Computed values

Q: What does r2SCAN molecular dynamics give for the recoil ejection of Ru from the surface of clean Ru(10-10) surface (kick along the outward normal to the Ru atom, which has 8 Ru-Ru bonds to the surface and is outermost, 0.92 nm² cell at 0 K, one trajectory after a recoil of 8.388 eV)?
A: The normal kinetic energy of the Ru atom at 150.46 fs is 0.77 eV and the normal kinetic energy of the Ru atom at 198.46 fs is 0.56 eV.